Calculated properties

DFT (r2SCAN) gives a Ga atom (bonded to 4 O; 3.61 Å from the defect) at an O vacancy (charge +2; the missing O was bonded to 1 In and 2 Ga; nearest metals Ga at 2.1 Å, Ga at 2.4 Å, In at 2.5 Å, Ga at 3.6 Å and Ga at 3.6 Å) in amorphous ternary oxide containing indium and gallium in a mole ratio of 1 to 5 (remark: such values missed their lab check; a learned potential made the glass; includes a lasting rearrangement of the glass) a ⁷¹Ga quadrupolar coupling constant C_Q of -21.6 MHz and an asymmetry parameter η of the electric field gradient tensor of 0.82.